Simulation summary

According to HSE06, a vacancy–Mg defect pair (VO–MgHf) in ordered Hf0.5Zr0.5O2 (space group Pc) (polar orthorhombic phase, Hf and Zr in alternate (001) planes, charge -1, spin 1/2, on the O site with 2 Hf and 1 Zr at a mean 2.11 Å, about C1 symmetry, nucleus: Zr with 6 O at 2.02 to 2.23 Å, with the most spin) (remark: the isotropic part lacks core polarization) has an anisotropic component (A∥ − A_iso)/2 of the ⁹¹Zr hyperfine tensor of -12.0 MHz.
According to PBEsol, Pca2₁ ZrO2 with La on 3.12% and V on 3.12% of the cation sites (stress-free, one quasi-random Zr30LaVO64 cell, single domain, axis 1 the long one and 3 along the polarization as counted from fluorite) (remark: not checked against measurements) has a C44 of 74 GPa, a C55 of 68 GPa and a C66 of 102 GPa.
At the HSE06 level, a Ti–Na defect pair (TiMg–NaMg) in magnesium monoxide (MgO) (charge -1, spin 1, about C2v symmetry, nucleus: O with 6 Mg at 2.10 to 2.11 Å, 4.72 Å from the atom with the most spin, mean of 4 alike) shows a ¹⁷O isotropic hyperfine coupling constant of -0.33 MHz, an axial component of the ¹⁷O hyperfine tensor, (A∥ − A_iso)/2 of -0.12 MHz, a nuclear quadrupole coupling constant of ¹⁷O of 0.07 MHz and a Voronoi atomic spin population ρ of 0.001 electrons.
According to PBEsol on HSE06 geometries, an O–Ti defect pair (O_i–Ti_Hf) in orthorhombic hafnium(IV) oxide (HfO2) (space group Pca21) (charge -1, spin 1/2, about C1 symmetry, nucleus: O with 3 Hf at 2.06 to 2.15 Å, 2.44 Å from the atom with the most spin) (remark: this charge is never the stable one; the electron may be partly the host's own) has a ¹⁷O isotropic hyperfine coupling constant of -5.70 MHz, an axial component of the ¹⁷O hyperfine tensor, (A∥ − A_iso)/2 of -8.34 MHz, a nuclear quadrupole coupling constant of ¹⁷O of 1.50 MHz and a Voronoi atomic spin population ρ of 0.051 electrons.
According to HSE06//r2SCAN+rVV10, GaN(0001) carrying 0.75 F per outermost Ga atom, with 1.9 N/nm² each replaced by 3 F (1.05 nm² cell) (remark: the polar slab has an unscreened field) has a vacuum level shift relative to the unmodified surface, referenced to the electrostatic potential deep in the slab of -0.17 eV.
According to r2SCAN + harmonic transition-state theory, near-interface V_O, SiO2 on Si-strained Si0.5Ge0.5(001) (2.0 Å into the amorphous SiO2 from interface 1, total charge 0, reaction: Si-Si + H2 → Si-H + H-Si) (remark: one path at one site in one model; may include a change elsewhere in the stack; only H's modes are counted; no tunnelling; not checked against measurements) has a forward H/D kinetic isotope effect at 125 °C of 2.3, a forward H/D kinetic isotope effect at 400 °C of 2.2, a reverse H/D kinetic isotope effect at 125 °C of 2.7 and a reverse H/D kinetic isotope effect at 400 °C of 1.9.
According to transition-state theory on RPBE//r2SCAN+rVV10, the reaction O-H* + Ti(OiPr)4 → O-Ti(OiPr)3* + iPrOH (first ligand exchange) on chlorinated α-Al2O3(0001), with 5.1 terminal Cl and 5.1 bridging OH per nm² (1.37 nm² cell) (remark: r2SCAN+rVV10 missed its lab check on barriers; a higher saddle may lie on the way; a lower path may exist; the saddle covers only a later part of the step) has a log10 k (s⁻¹) for barrier crossing starting from an intermediate, 100 °C of -64.4, a log10 k (s⁻¹) for barrier crossing starting from an intermediate, 200 °C of -47.9, a log10 k (s⁻¹) for barrier crossing starting from an intermediate, 300 °C of -37.2 and a log10 k (s⁻¹) for barrier crossing starting from an intermediate, 400 °C of -29.7.
According to HSE06, O-deficient site (V_O) with added N close to the a-HfO2/a-SiO2 interface (2.0 Å into the amorphous HfO2 from interface 1) (remark: one site in one model; this method missed its lab check) has a Fermi contact coupling of 14N at the atom carrying the most spin, charge state +2 of 32.6 MHz.
According to ωB97M-V/SMD//B3LYP-D4, the third transition state in the aqueous cleavage of the Si-N bond of Si(NH2)2(OH)-N(SiH3)2 (a cluster model of silicon nitride) by HO2⁻ (keeping its O-O bond) (3 further explicit waters, etchant at 1 mol/L, associative path; at this point: Si-N breaks) has a Wiberg bond order between the central Si and the leaving N of 0.21, a net atomic charge of the silicon centre from intrinsic atomic orbitals of 1.75 e and a leaving-nitrogen IAO charge of -1.17 e.
According to r2SCAN, a Ga atom (bonded to 4 O; 3.92 Å from the defect) at an O vacancy with one H 4.0 Å away (charge -1; as H on metal; the missing O was bonded to 1 In, 1 Ga and 1 Zn; the metals nearest to the vacant site are Ga at 1.4 Å, In at 1.7 Å, Zn at 2.2 Å, Zn at 3.3 Å and In at 3.5 Å) in am-InGaZnO4 (remark: not checked against measurements; a learned potential made the glass; metals trap two of the electrons, and in HSE06 such forms are almost never as stable as charge +1; without the cell's charged background, about 0.2 eV higher per unit of positive charge; with the core hole its sign may differ) has a Ga 1s XPS binding energy shift (initial-state approximation) referenced to the mean of all Ga sites in the defect-free film of 0.16 eV and an initial-state contribution to the Ga 1s binding energy shift, referenced to the same atom with no defect present of 0.07 eV.
At the harmonic transition-state theory on rev-vdW-DF2 level, the reaction MoH2Cp2* → MoHCp2* + H* on Mo(110) (remark: this method missed its lab check on barriers; it probably has a faster way to split) shows a log10 of the fraction of gas-phase collisions with the surface that lead to reaction at 300 °C of 0.0.
At the DD-PBE0 on HSE06 geometries level, an O–Ti defect pair (O_i–Ti_In) in bixbyite diindium trioxide (charge +2, spin 1/2, on the In site with 6 O at a mean 2.19 Å, about C1 symmetry, nucleus: In with 6 O at 2.08 to 2.29 Å, 3.21 Å from the atom with the most spin) shows an indium-115 quadrupole coupling constant eQV_zz/h of 177 MHz and a Voronoi atomic spin population ρ of -0.001 electrons.
At the PBE0-D3(BJ)//ωB97X-D3(BJ) level, the gas-phase oxidative addition IrCp + CH4 → IrH(CH3)Cp (remark: the same calculation in ωB97M-V missed its lab check on activation energies; DFT didn't confirm the whole path; strong spin-orbit coupling is left out) shows a TS enthalpy at 298 K vs. separated reactants (triplet path, step 2 of 2) of -76.4 kJ/mol.
According to rev-vdW-DF2, HCN adsorbed on Al-terminated θ-CuAl2(001) precovered with 8.2 N per nm² (1.46 nm² cell) (remark: the surface itself rearranges; the layer rearranges into a higher form than its reference, and a lower one may exist; the layer has a lower arrangement that the search missed; the search may have missed a lower arrangement of the layer; may include a further rebuilding of the surface) has a net atoms-in-molecules (AIM) charge of the adsorbate of -1.82 e, a change in surface work function after adsorption of -0.17 eV and a largest harmonic frequency of the adsorbed species of 2848 1/cm.
According to r2SCAN ΔSCF on r2SCAN+rVV10 geometries, a C atom (in C6H19AlN3; bonded to 3 H and N; C-N 1.45 Å; one of 4 alike) of reacted Al(NMe2)3 (turned into C6H19AlN3 (with H from the slab, on O)) on Si(100)-(2×1) slab with one OH at the same end of every dimer in a row and one H at the opposite end (coverage 0.85 per nm²) (remark: its lab check passed, but had no case like this; the surface is metastable, as it has a lower form; other products may be lower) has a C 1s core ionization energy (relative to the vacuum level of the surface with no adsorbate, calibrated using one experimental peak) of 290.24 eV.
According to binary-encounter-Bethe (BEB) theory on G0W0 levels//ωB97X-D3(BJ), gaseous AsI3 (name: arsenic triiodide) (remark: this method missed its lab check) has a peak total electron-impact ionisation cross-section of 21.1 Å².
According to LDA, a bilayer of GaSe-type Ga2SSe (Se-Ga-Ga-S from the bottom) on ZrS2 sliding from AbC AbbA to AbC BccB stacking (sites lettered from the bottom, anions in capitals, strained to a common lattice) (remark: not checked against measurements) has a lattice const. of 3.614 Å, a change in the electrostatic potential step (top vacuum minus bottom vacuum) of -50.9 mV, a switchable out-of-plane polarization P_2D (half the absolute change in dipole per area) of 0.226 pC/m, a sliding energy barrier per cell from AbC AbbA stacking of 27.10 meV per unit cell, a ΔE/A for sliding out of AbC AbbA stacking of 2.396 meV/Å^2 and a sliding energy barrier per cell from AbC BccB stacking of 4.16 meV per unit cell.
At the rev-vdW-DF2 level, the elementary step *NO → *N + *O on the Al-terminated (10-11) surface of Ni2Al3 (remark: this method missed its lab check) shows an intrinsic activation energy of the surface step, from the adsorbed reactant of 0.05 eV.
At the RPBE//rev-vdW-DF2 level, the reaction Ru(hfac)2(CO)2* → Ru(CF3C(O)CC(CF3)O)(hfac)(CO)2* + H* on Ru(0001) precovered with 13.2 Al per nm² (1.59 nm² cell, hfac: hexafluoroacetylacetonate) (remark: the barrier may be too high, as the path starts above the reactants' lowest state; the surface itself rearranges; the layer rearranges into a higher form than its reference, and a lower one may exist; the search may have missed a lower arrangement of the layer) shows a TS energy vs. gas-phase reactant of 2.08 eV.
At the DD-RSH-CAM level, a Cd dopant on a Li site (CdLi) in ferroelectric lithium metaniobate (remark: this method missed its lab check on levels) shows a ZPL (h⁺ capture at q = 0) of 5.34 eV, a lattice relaxation energy for hole capture by the 0 charge state of 0.99 eV, a mean phonon energy ħω for hole capture at q = 0 of 88 meV, a Huang–Rhys factor (lower bound) for hole capture in the 0 charge state of 11.2, a classical hole capture barrier from the configuration coordinate diagram (initial charge 0) of 4.80 eV and an emission peak energy for radiative hole capture in charge state 0 of 4.35 eV.
According to PBEsol, structurally amorphous Ru36Al54N10 (melt-quenched) (remark: a learned potential made the glass) has a typical N–N NN distance of 2.81 Å, a N-to-closest-Ru separation (typ.) of 2.35 Å, a N-to-closest-Al separation (typ.) of 1.88 Å, a typical Ru–Ru NN distance of 2.76 Å, a Ru-to-closest-Al separation (typ.) of 2.45 Å and a typical Al–Al NN distance of 2.66 Å.
At the ωB97M-V without VV10//ωB97X-D3(BJ) level, gaseous Sc(allyl)3 (name: tris(allyl)scandium) (remark: not checked against measurements) shows an α_iso (static, electronic) of 21.7 Å^3.
According to HSE06-D3(BJ)//r2SCAN+rVV10 with a ωB97M-V cluster correction, the etch step (*O)SiF3 + ClF3(g) → *OClF2 + SiF4(g) (ClF3 breaking the last Si-O back bond; once the site has reacted with 2 HF) on low-cristobalite SiO2(101) carrying 4.9 single silanol (≡Si–OH) sites per nm² (1.63 nm² cell) (remark: r2SCAN+rVV10 missed its lab check on barriers; a higher saddle may lie on the way; a lower path may exist; the saddle covers only a later part of the step; the saddle covers only part of the step) has a reverse activation energy relative to the adsorbed products of 0.74 eV.
According to RPBE ΔSCF on r2SCAN+rVV10 geometries, an Al atom (bonded to 9 Pt of the surface) of the adsorbed product of the step AlMe2* → AlMe* + Me* (earlier: AlMe3 monomer dissociates at its bond to Me) on clean Pt(111) (coverage 0.94 per nm²) (remark: not checked against measurements; one Me had left the Al atom beforehand, which the equation doesn't show; the program warned about the relaxation's electronic state; the product may have lower forms) has a core-level Al 2p3/2 binding-energy shift (relative to Al bonded to 3 C in gaseous AlMe3, after adding the adsorbate-free surface's work function) of -0.95 eV.
According to G0W0@ωB97X-D3(BJ)//ωB97X-D3(BJ), gaseous TeMe(NHtBu) (name: (tert-butylamido)(methyl)tellurium) (remark: not checked against measurements) has an ionisation energy of occupied level 14, counted from the highest, degenerate levels grouped of 18.8 eV, an ionisation energy of occupied level 15, counted from the highest, degenerate levels grouped of 22.3 eV, an ionisation energy of occupied level 16, counted from the highest, degenerate levels grouped of 22.7 eV, an ionisation energy of occupied level 17, counted from the highest, degenerate levels grouped of 24.2 eV and an ionisation energy of occupied level 18, counted from the highest, degenerate levels grouped of 27.4 eV.
At the r2SCAN level, Pd diffusing by the vacancy mechanism in cubic columbium carbide (NbC) (space group Fm-3m) (on Nb's site, paired with a vacancy of Nb) shows a QB(Pd, TS) from Bader charge analysis of -0.17 e, a transition-state palladium magnetic moment of 0 Bohr magnetons, a transition-state relaxation volume of 5.8 Å^3, a closest Pd-C contact in the saddle-point configuration of 2.12 Å and a closest Pd-Nb contact in the saddle-point configuration of 2.69 Å.
According to HISS, nitrogen substituting for oxygen near the interface of amorphous Al2O3 on amorphous InGaZnO4 (1.4 Å into the amorphous Al2O3 from interface 2, at a site bonded to 3 Al) (remark: one site in one model; the same calculation in HSE06 missed its lab check) has a U_eff (q = 0) of 1.86 eV.
According to r2SCAN+rVV10, a single Cr adatom at a close-packed step of Al(100) has a minimum Al distance at the step's foot of 2.65 Å and an absolute Hirshfeld spin magnetic moment at the base of the step of 4.19 Bohr magnetons.
According to rev-vdW-DF2//r2SCAN+rVV10, the reaction Zr(CH3CN)2* + 4 F* → ZrF4(CH3CN)2(g) at the added Zr atom (originally bonded to 6 F) on β-ZrF4(100) with one added ZrF4 unit (1.54 nm² cell) (remark: not checked against measurements) has an energy required for desorption of the etch product of 2.59 eV.
At the r2SCAN+rVV10 level, the band of the Hf-N stretch of NH2 bonded to Hf (mixed with the rock of NH2 bonded to Hf and Si; one mode per cell) at the reacting site after the step N-HfCl3* + NH3 → N-HfCl2(NH2)* + HCl (earlier: HfCl4 binds at N-H and loses Cl as HCl) on β-Si3N4(0001) with 6.0 NH2 and 6.0 NH per nm² (1.5 nm² cell) (remark: the product may have lower forms; less sure, as it couples to atoms that were held) shows a band composition (share of the assigned motion) of 44 %.
According to r2SCAN, an O atom (bonded to 2 In and 1 Zn; 3.43 Å from the defect) at an O vacancy holding two H (charge 0; as two H on metals; the missing O was bonded to 1 In, 1 Ga and 2 Zn; nearest metals Ga at 1.6 Å, Zn at 1.9 Å, In at 2.5 Å, Zn at 2.7 Å and Zn at 3.4 Å) in amorphous In-Ga-Zn oxide (In:Ga:Zn = 4:2:3) (remark: such values missed their lab check; a learned potential made the glass) has a ¹⁷O quadrupolar coupling constant C_Q of 5.36 MHz and an asymmetry ηQ of the quadrupole coupling tensor of 0.76.
According to spin-polarized r2SCAN+rVV10 on geometries relaxed without spin, a short-circuited metal-ferroelectric-metal capacitor with (001)-oriented Pca21 ZrO2 and RuAl(110) electrodes (8 cation planes thick, CsCl-type RuAl strained to fit the film, abrupt single-domain model, polarization counted from cubic fluorite, polarized from bottom to top, with one O moved from the film's outermost layer into the electrode at the top interface, one per 80 Å², neutral cell) (remark: the same calculation in r2SCAN+rVV10 missed its lab check; includes a change in the film far from the defect; includes a slide or shear of the stack) has an energy to transfer that O atom into the electrode of 1.93 eV.